- Hf8CN (Fm-3m), on the lattice of Ti8CN: DFT-r2SCAN mean nearest-neighbor separation 2.263 Å, average distance from the Hf site to its first coordination shell 2.673 Å
- YRhCuSi2 (I-4m2), on the lattice of YAuCuSi2: DFT-r2SCAN mean nearest-neighbor separation 2.569 Å, average of the 4 shortest interatomic distances from the Rh site 2.428 Å
- CsCaP (P4/nmm), (001) biaxial strain, ε_∥ = +1%, ε_⊥ = 0: DFT-r2SCAN mean nearest-neighbor separation 3.174 Å, minimum distance from P to its nearest neighbors 2.911 Å, distance from phosphorus to the furthest atom in its first coordination sphere 2.911 Å
- LaPtSi3 (I4mm), on the lattice of LaPtGe3: DFT-r2SCAN mean nearest-neighbor separation 2.654 Å, average distance from the Si site to its first coordination shell 2.594 Å
- ScInS₃ (P2₁/m), fixed ScInSe₃ cell: DFT-r2SCAN mean nearest-neighbor separation 2.487 Å, average distance from the S site to its first coordination shell 2.612 Å
- AuCuAl (P3m1), fixed AuCuZn cell: DFT-r2SCAN mean nearest-neighbor separation 2.563 Å, average of the 11 shortest interatomic distances from the Al site 2.739 Å
- magnesium tin nitride (I4̄2d), uniaxial strain ∥ [100]: +2%, transverse dimensions constant: DFT-r2SCAN mean nearest-neighbor separation 2.092 Å, minimum distance from N to its nearest neighbors 2.085 Å, distance from nitrogen to the furthest atom in its first coordination sphere 2.111 Å
- Cd4PbS4Se (R3m), on the lattice of Cd4HgS4Se: DFT-HSE06 mean nearest-neighbor separation 2.542 Å, average of the 4 shortest interatomic distances from the Pb site 2.774 Å
- TiCu₅ (Cmmm), fixed TiPt₅ cell: DFT-r2SCAN mean nearest-neighbor separation 2.755 Å, average of the 12 shortest interatomic distances from the Cu site 2.778 Å
- zinc orthogermanate (Pbam), fixed Zn₂SiO₄ cell: DFT-r2SCAN mean nearest-neighbor separation 1.894 Å, average of the 6 shortest interatomic distances from the Ge site 1.873 Å
- ScZrP (P4/nmm), fixed ScTiP cell: DFT-r2SCAN mean nearest-neighbor separation 2.585 Å, average of the 8 shortest interatomic distances from the Zr site 2.684 Å
- Hf₂V₃Ni (R3̄m), fixed Ta₂V₃Ni cell: DFT-r2SCAN mean nearest-neighbor separation 2.601 Å, average of the 16 shortest interatomic distances from the Hf site 2.939 Å